Simulation summary

EuAu2Ge2 in I4/mmm, (100) surface, 4.4 Å film / hybrid DFT (HSE06) / theoretical band gap 0.00 eV
Mg2Ru2P in P4/mbm, (100) surface, 9.0 Å film / hybrid DFT (HSE06) / theoretical band gap 0.00 eV